r2SCAN+rVV10 gives Ga1 Ni1 Si2 in P3m1, trigonal a range of the plasma energy ħω_p over all directions (highest minus lowest) of 5.29 eV.